Computed values

## amorphous SiO₂ film surface with an areal OH density of 4.1/nm², reaction O-H* + HfCl4 → O-HfCl3* + HCl at a full inhibitor layer of butanoic acid (bound by nPrCOOH + OH* → C4H7O2* + H2O; 3.4 per nm²), 1.45 nm² cell, gas at 10 Pa
transition-state theory on ωB97M-V//r2SCAN+rVV10 results
remark: not checked against measurements; from a constrained structure, not a true saddle; one patch of a glass that a learned potential made; the slab has a lower form; with estimated vibrations
decadic logarithm of the rate coefficient in s⁻¹ for reaction out of the adsorbed state at 250 °C: -6.4

## amorphous HfO2 with 6.7 OH per nm², reaction O-H* + Ru(dmbd)(CO)3 → O-Ru(CO)3(dmbd·H)* (Ru(dmbd)(CO)3 = tricarbonyl(2,3-dimethylbutadiene)ruthenium), 1.19 nm² cell, gas at 10 Pa
transition-state theory on rev-vdW-DF2//r2SCAN+rVV10 results
remark: this method missed its lab check on sticking probabilities; a lower path may exist; one patch of a glass that a learned potential made; with estimated vibrations
decadic logarithm of the rate coefficient in s⁻¹ for reaction out of the adsorbed state at 250 °C: -3.7

## a-Si₃N₄ with an areal density of 4.3 per nm² for NH₂ and 4.3 per nm² for NH, reaction N-[C4H8O]* + Hf(NEtMe)4 → N-Hf(NEtMe)3* + [C4H8O]NEtMe* (Hf(NEtMe)4 = tetrakis(ethylmethylamido)hafnium) at a full inhibitor layer of butanal (bound by butanal → C4H8O*; 0.9 per nm²), 1.16 nm² cell, gas at 10 Pa
transition-state theory on HSE06-D3(BJ)//r2SCAN+rVV10 results
remark: not checked against measurements; an unconfirmed saddle; crowded by its periodic images; its edge-sharing tetrahedra may be unusually reactive; one patch of a glass that a learned potential made; the slab has a lower form; with estimated vibrations
decadic logarithm of the rate coefficient in s⁻¹ for reaction out of the adsorbed state at 250 °C: -16.8

## bare W(110), reaction [S]* + Mo(NtBu)2(NMe2)2 → NMe2* + [S]Mo(NtBu)2(NMe2)* (Mo(NtBu)2(NMe2)2 = bis(tert-butylimido)bis(dimethylamido)molybdenum) at a full inhibitor layer of butanethiol (bound by BuSH → C4H9* + S* + ½ H2; 2.7 per nm²), 1.48 nm² cell, gas at 10 Pa
transition-state theory on optB88-vdW//r2SCAN+rVV10 results
remark: not checked against measurements; an unconfirmed saddle; with estimated vibrations
decadic logarithm of the rate coefficient in s⁻¹ for reaction out of the adsorbed state at 250 °C: -5.1

## clean ruthenium (0001) surface, reaction [C6H15O3Si]* + RuCp2 → C5H5* + [C6H15O3Si]Ru(C5H5)* (RuCp2 = bis(cyclopentadienyl)ruthenium) at a full inhibitor layer of trimethoxy(propyl)silane (bound by Si(nPr)(OMe)3 → SiC6H15O3* + ½ H2; 1.9 per nm²), 1.57 nm² cell, gas at 10 Pa
transition-state theory on rev-vdW-DF2//r2SCAN+rVV10 results
remark: not checked against measurements; a structure isn't fully relaxed; from a constrained structure, not a true saddle; with estimated vibrations
decadic logarithm of the rate coefficient in s⁻¹ for reaction out of the adsorbed state at 250 °C: -30.7

## amorphous Al₂O₃ film surface with an areal OH density of 7.2/nm², reaction O-H* + WCl5 → O-WCl4* + HCl at a full inhibitor layer of aniline (bound by aniline + OH* → C6H6N* + H2O; 4.5 per nm²), less one molecule per cell,, 1.11 nm² cell, gas at 10 Pa
transition-state theory on optB88-vdW//r2SCAN+rVV10 results
remark: not checked against measurements; a surface atom is drawn up, over an unknown barrier; an unconfirmed saddle; one patch of a glass that a learned potential made; the slab has a lower form; with estimated vibrations
decadic logarithm of the rate coefficient in s⁻¹ for reaction out of the adsorbed state at 400 °C: -0.8

## bare Cu(111), reaction [C4H9S]* + Hf(NO3)4 → NO3* + [C4H9S]Hf(NO3)3 at a full inhibitor layer of butanethiol (bound by BuSH → C4H9S* + ½ H2; 6.1 per nm²), 1.48 nm² cell, gas at 10 Pa
transition-state theory on optB88-vdW//r2SCAN+rVV10 results
remark: not checked against measurements; a surface atom is drawn up, over an unknown barrier; an inhibitor lifts off the surface, over an unknown barrier; from a constrained structure, not a true saddle; includes a rearrangement of the surface; the top may be a constrained point on the way into the layer; with estimated vibrations
decadic logarithm of the rate coefficient in s⁻¹ for reaction out of the adsorbed state at 250 °C: -10.9